Calculations on BaCaTi₂O₆ [P4/mmm, no. 123] with GGA-PBE yield a calculated minimum direct band gap of 2.123 eV.